Calculations on GeSiO4 (P21) (-0.75% biaxial strain in the (001) plane) with DFT-PBE yield a cell volume per atom of 15.3 Å³/atom.